{"compound": "the gas-phase dissociative ionization e⁻ + YCl2(NCO) → YCl2 + NCO⁺ + 2 e⁻", "method": "CCSD(T)//ωB97X-D3(BJ)", "remark": "not checked against measurements", "thermochemical threshold Eth(0 K) [eV]": 17.04}
{"compound": "gas-phase DI channel e⁻ + TiCl3Br → 2e⁻ + TiCl2Br⁺ + Cl", "method": "B2GP-PLYP-D3(BJ)//ωB97X-D3(BJ)", "remark": "not checked against measurements", "thermochemical threshold Eth(0 K) [eV]": 12.65}
{"compound": "O_i defect in amorphous In-Ga-Zn oxide, cation ratio In:Ga:Zn = 1:4:1", "system": "at a site where it rests at charge 0 as a peroxide ion, with O bonded to Ga at 1.85 Å, and O bonded to Ga at 1.87 Å, Ga at 2.26 Å", "method": "HISS", "remark": "a learned potential made the glass; not checked against measurements, and a related check on crystals missed; a single hole may be bound too weakly; one site in one model; includes a lasting rearrangement of the glass; a lower form of another sort isn't counted", "correlation energy U [eV]": -1.28}
{"compound": "gas-phase conversion of Al(CH3)2Cl to Al(CH3)ClI via protonolysis by HI with release of CH4", "method": "ωB97X-D3(BJ)", "entropy of the singlet transition state relative to the separated reactants at 298 K and 1 bar [J/(mol K)]": -145.5, "ZPE(TS) − ΣZPE(isolated reactants) for the singlet path [kJ/mol]": 2.3}
{"compound": "YPd2O4", "space_group": "No. 88", "system": "r2SCAN structure", "method": "HSE06 + Boltzmann transport with a constant mean free path", "remark": "the same calculation in r2SCAN missed its lab check; the mean Hall coefficient's sign depends on the scattering that is assumed; so anisotropic that a polycrystal's value can lie far from the mean; numerically unsure, as it hardly conducts in one direction", "low-field ordinary Hall constant at 295 K for a field applied along the a direction (positive if hole-like) [×10⁻¹⁰ m³/C]": -1.93, "weak-field ordinary Hall constant at 295 K for a c-axis field (positive if hole-like) [×10⁻¹⁰ m³/C]": 0.008, "direction-averaged ordinary low-field Hall coefficient RH at 295 K (negative for electrons) [×10⁻¹⁰ m³/C]": -1.28}
{"compound": "unsupported (010) nanosheet comprising 6 cationic layers of m-Hf0.5Zr0.5O2 (P21/c)", "system": "Hf and Zr in alternate planes, with 1 HCl taken up on each face per 27 Å² cell", "method": "r2SCAN+rVV10", "remark": "not checked against measurements", "surface stress along the 5.11 Å cell edge (tensile positive) [N/m]": -0.67, "tension-positive surface stress at right angles to the cell's 5.11 Å side [N/m]": 0.54, "absolute off-diagonal component of the surface stress tensor, with one axis along the 5.11 Å cell edge [N/m]": 2.15}
{"compound": "gaseous Si(NMe2)3(OiPr)", "system": "name: tris(dimethylamino)(isopropoxy)silane", "method": "binary-encounter-Bethe (BEB) theory on Hartree-Fock orbitals with an ωB97M-V threshold", "remark": "not checked against measurements", "total ionization cross section at an incident electron energy of 50 eV [Å²]": 32.1, "total ionization cross section at an incident electron energy of 70 eV [Å²]": 34.6, "total ionization cross section at an incident electron energy of 100 eV [Å²]": 34.0, "total ionization cross section at an incident electron energy of 200 eV [Å²]": 27.3, "total ionization cross section at an incident electron energy of 500 eV [Å²]": 16.1, "total ionization cross section at an incident electron energy of 1000 eV [Å²]": 9.81}
{"compound": "alpha-quartz silicon(IV) oxide", "system": "interstitial sodium, net spin 1 μB at charge 0 and 0 μB at charge -1, in a metastable form at charge -1", "method": "r2SCAN + one-dimensional multiphonon theory with HSE06 coupling", "remark": "one charge is never the lowest (negative U); one vibration describes it poorly; other routes probably dominate; such values missed their lab check badly, and real capture can be far faster", "direct nonradiative multiphonon hole capture cross section at room temperature, initial charge state -1 [cm²]": 1.2e-20}
{"compound": "the reaction 8 NiSi2(s) + Ni(PF3)4(g) → 9 NiSi(s) + 4 SiP(s) + 3 SiF4(g)", "method": "RPBE//rev-vdW-DF2", "remark": "this method missed its lab check, putting depositions too far uphill", "reaction energy from total electronic energies [eV]": -9.81, "Gibbs free energy of reaction at 200 °C and 1 bar partial pressure of each gas [eV]": -11.02, "Gibbs free energy of reaction at 300 °C and 1 bar partial pressure of each gas [eV]": -11.24, "Gibbs free energy of reaction at 400 °C and 1 bar partial pressure of each gas [eV]": -11.46}
{"compound": "aluminum on the hafnium sublattice at the 90-degree head-to-tail (011) domain wall in Pca21-phase Hf0.5Zr0.5O2", "system": "a twin that exchanges b and c, by the operation (a,c,b), cations ordered in planes that alternate along a, charge -1, defect at (0, 0, 0) of the non-polar parent's cell, one defect per 75 Å² of wall", "method": "PBEsol on r2SCAN+rVV10 geometries", "remark": "not checked against measurements; the periodic cell distorts the wall's potential step; uncorrected for its images' field, which can attract the wall", "defect energy offset between the two domains, magnitude [eV]": 0.000}
{"compound": "gas-phase ligand exchange between Ga(CH3)3 and SiCl4 to form Ga(CH3)2Cl and SiCl3CH3", "method": "CCSD(T)//ωB97X-D3(BJ)", "remark": "not checked against measurements; its basis overbinds saddles with such heavy atoms, so the barrier is probably too low", "ΔH‡(298 K) relative to separated reactants on the singlet surface [kJ/mol]": 107.2}
{"compound": "wurtzite zinc monoxide", "space_group": "No. 186", "system": "oxygen-site arsenic, neutral, 1 unpaired electron", "method": "PBEsol", "remark": "sensitive to a small gap between the defect's levels", "force constant k of the As–Zn stretch (2 nearest Zn atoms) [eV/Å²]": 7.9, "As–Zn stretching force constant for the 3rd nearest Zn atom [eV/Å²]": 7.3, "k_stretch(As–Zn) for the 4th nearest Zn [eV/Å²]": 5.9}
{"compound": "amorphous In-Ga oxide (In:Ga = 1:5)", "system": "O atom (bonded to 3 Ga; 3.97 Å from the defect) at interstitial H (charge +1; as a hydroxyl; nearest metals Ga at 2.5 Å, Ga at 2.5 Å, Ga at 2.7 Å, Ga at 2.8 Å and Ga at 3.1 Å)", "method": "r2SCAN", "remark": "such values missed their lab check; a learned potential made the glass", "¹⁷O C_Q [MHz]": 5.38, "η (EFG)": 0.11}
{"compound": "C6H6 adsorbed on the silicon-terminated (021) face of the C49 polymorph of TiSi2 (a axis shortest, b axis longest)", "method": "optB88-vdW//rev-vdW-DF2", "remark": "the same calculation in rev-vdW-DF2 missed its lab check on binding energies", "harmonic ΔG_ads at 200 °C, 10 Pa [eV]": 0.53, "harmonic ΔG_ads at 300 °C, 10 Pa [eV]": 0.75, "harmonic ΔG_ads at 400 °C, 10 Pa [eV]": 0.96}
{"compound": "bare Mo(110)", "system": "reaction C4H10N* → C4H8 + NH2* at a full inhibitor layer of butylamine (bound by BuNH2 → C4H10N* + ½ H2; 5.9 per nm²), 1.54 nm² cell", "method": "transition-state theory on r2SCAN+rVV10", "remark": "this method missed its lab check on layers' densities and losses; a lower path may exist; the loss may only thin the layer; with estimated vibrations", "log10 of the net rate per site in s⁻¹ at 150 °C, ignoring competing reactions": -6.6, "log10 of the net rate per site in s⁻¹ at 250 °C, ignoring competing reactions": -2.1, "log10 of the net rate per site in s⁻¹ at 350 °C, ignoring competing reactions": 0.9, "log10 of the net rate per site in s⁻¹ at 450 °C, ignoring competing reactions": 2.9}
{"compound": "Al2O3 on InGaZn4O7 (both amorphous)", "system": "C on O's site with added H (charge +4; spin moment 1 μB; 1.6 Å into the amorphous InGaZn4O7 from the interface; nearest its centre are C at 1.5 Å, H at 1.5 Å and Zn at 1.7 Å) in a stack", "method": "PBEsol on HSE06 geometries", "remark": "atoms' shifts narrowly missed their lab check; one small model of the interface; includes a wider rearrangement of the stack; a lower structure may be missing", "change in initial-state O 1s binding energy caused by the defect at one atom 3.6 Å from its centre [eV]": 1.07, "change in initial-state O 1s binding energy caused by the defect at one atom 4.0 Å from its centre [eV]": 1.35, "change in initial-state Zn 2p binding energy caused by the defect at one atom 4.2 Å from its centre [eV]": 0.89, "change in initial-state O 1s binding energy caused by the defect at one atom 4.3 Å from its centre [eV]": 0.65, "change in initial-state Zn 2p binding energy caused by the defect at one atom 4.4 Å from its centre [eV]": 1.22}
{"compound": "PtAl2", "space_group": "Fm-3m", "system": "Cl migration by the interstitial mechanism, under 1 bar of Cl2, as if the solution stayed dilute and no compound formed", "method": "RPBE + harmonic transition-state theory on rescaled r2SCAN geometries and vibrations", "remark": "not checked against measurements; a lower, broken-up form of the interstitial isn't counted; an unconverged hop may be higher; the barrier differs much at the rougher settings that chose the path", "common logarithm of the permeability coefficient in atoms per metre per second at 100 °C": -19.4, "common logarithm of the permeability coefficient in atoms per metre per second at 400 °C": -2.6, "common logarithm of the permeability coefficient in atoms per metre per second at 800 °C": 5.2}
{"compound": "one Mn atom on free-standing monolayer h-BN with a four-atom hole (one B and its three neighbours)", "method": "HSE06+rVV10 on r2SCAN+rVV10 geometries", "remark": "the same calculation in r2SCAN+rVV10 missed its lab check", "maximum binding energy over all sites, relative to the free atom (positive = bound) [eV]": 0.79, "ΔE_min (ref. adatom on pristine sheet) [eV]": -0.61}
{"compound": "N_Ru in Ru(10-11) (site depth 2.3 Å)", "system": "N relaxes off the site", "method": "rev-vdW-DF2", "remark": "this method missed its lab check on pure metals", "E_form(N_Ru) with respect to NH3(g) − 3/2 H2(g) and solid Ru [eV]": 3.63, "energy of segregation from the corresponding site 4.4 Å deep to this site (negative if favorable) [eV]": -0.44}
{"compound": "α-AlF3(11-20)", "system": "reaction Al(PMe3)* + 3 F* → Al vacancy + AlF3(PMe3)(g) at a top Al atom (originally bonded to 5 F), 1.39 nm² cell", "method": "rev-vdW-DF2//r2SCAN+rVV10", "remark": "not checked against measurements", "ΔE_des of the etch product [eV]": 3.58}
{"compound": "the reaction CHNH* → CH* + NH* on Pt(111)", "method": "rev-vdW-DF2", "remark": "this method missed its lab check", "forward barrier Ea,fwd, referenced to the adsorbed reactant [eV]": 1.71}
{"compound": "dication [Hg(NH3)6]²⁺ in water", "system": "octahedral, singlet", "method": "ωB97M-V/SMD//B3LYP-D4 with no outer waters", "IAO-derived charge on the mercury atom [e]": 1.42, "⟨q_IAO(NH3)⟩ per ligand [e]": 0.10, "max q_IAO(H) [e]": 0.326}
{"compound": "interstitial H in amorphous InGaZnO4 of low density (5.24 g/cm³)", "system": "mean over sites", "method": "HISS + transition-state theory with r2SCAN prefactors", "remark": "a learned potential made the glass; not checked against measurements; in r2SCAN it would probably ionise first at some sites; a larger cell would probably lower r2SCAN's barrier at some sites", "log10 of the hop rate (s⁻¹) for the lowest-barrier jump of metal-bound H to form a hydroxyl, charge state -1, 100 °C": -3.8, "log10 of the hop rate (s⁻¹) for the lowest-barrier jump of metal-bound H to form a hydroxyl, charge state -1, 250 °C": 1.1, "log10 of the hop rate (s⁻¹) for the lowest-barrier jump of metal-bound H to form a hydroxyl, charge state -1, 400 °C": 3.8}
{"compound": "nickel disilicide (NiSi2)", "space_group": "No. 225", "system": "interstitial carbon", "method": "RPBE + defect scattering theory", "remark": "not checked against measurements; the real crystal may never be dilute in its defects", "dilute-limit defect resistivity per at.% [μΩ cm per at.%]": 20.5}
{"compound": "hydroxylated monoclinic HfO2(-111) surface (2.3 terminal OH/nm², 2.3 bridging OH/nm²)", "system": "C atom (in C3H7Cl2Si; bonded to 2 H and 2 C) of the adsorbed product of the step O-H* + Si(nPr)Cl3 → O-Si(nPr)Cl2* + HCl, coverage 0.76 per nm²", "method": "r2SCAN ΔSCF on r2SCAN+rVV10 geometries", "remark": "its lab check passed, but had no case like this; the product may have lower forms", "C 1s core-level binding energy (CLBE, from the surface's pre-adsorption vacuum level, aligned to one measured peak) [eV]": 289.30}
{"compound": "the aqueous cleavage of the Si-O bond of SiF3-OSi(OSiH3)3 (a cluster model of SiO2) by H3PO4", "system": "3 further explicit waters, etchant at 1 mol/L, associative path", "method": "ωB97M-V/C-PCM//B3LYP-D4", "remark": "this method missed its lab check", "effective activation Gibbs energy at 25 °C (maximum rise above the lowest preceding minimum, reactants included) [kJ/mol]": 52.0, "log10(k_Eyring/s⁻¹) per bond at 25 °C with 1 mol/L etchant": 3.7}
{"compound": "halite-type Al0.75Sc0.25N with boron replacing 4.17% of the host cations", "system": "stress-free, one quasi-random Al34Sc12B2N48 cell", "method": "r2SCAN+rVV10", "N effective coordination number": 5.0, "average bond length of N [Å]": 1.994}
{"compound": "a-In-Ga-O (cation ratio In:Ga = 1:1)", "system": "O atom (bonded to 2 In and 2 Ga at 1.86 to 2.52 Å), defect-free, quenched sample 2", "method": "LAK on r2SCAN geometries", "remark": "such values missed their lab check; a learned potential made the glass", "¹⁷O C_Q [MHz]": 4.09}
{"compound": "gas-phase reaction Al(CH3CH(CH2)CH3)2(iPr-amd) → Al(CH3CH(CH2)CH3)2 + iPr-amd", "system": "iPr-amd: N,N'-diisopropylacetamidinate", "method": "rev-vdW-DF2//PBE0-D3(BJ)", "remark": "not checked against measurements", "ΔrH(298 K) [kJ/mol]": 481.2}
{"compound": "unfunctionalized (0001) face of hexagonal La2O3", "system": "surface O atom (bonded to H and 3 La; donating an H bond to O; 0.4 Å above the adsorbate-free surface's top heavy atom) beside reacted MeOH (split into CH3O (on La) and H (on La and O)), coverage 0.83 per nm²", "method": "PBEsol ΔSCF on r2SCAN+rVV10 geometries", "remark": "its lab check passed, but had no case like this; the substrate's O line converged slowly; other products may be lower; a little less sure, as it converged slowly", "O 1s chemical shift referenced to the substrate's own O 1s line [eV]": 1.94}
{"compound": "bare (0001) surface of α-Al2O3", "system": "surface Al atom (bonded to 5 O; 1.5 Å below the adsorbate-free surface's top heavy atom) beside reacted SiMe3(OMe) (split into C3H9OSi (on Al and O) and CH3 (on Al)), coverage 0.73 per nm²", "method": "PBEsol ΔSCF on r2SCAN+rVV10 geometries", "remark": "its lab check passed, but had no case like this; other products may be lower", "Al 2p3/2 chemical shift referenced to the substrate's own Al 2p3/2 line [eV]": 0.24}
{"compound": "O diffusion along the Σ5 (001) twist grain boundary in fcc Rh", "method": "RPBE", "remark": "the same calculation in r2SCAN missed its lab check", "segregation energy relative to the most stable site in bulk Rh (negative = favourable) [eV]": -1.27}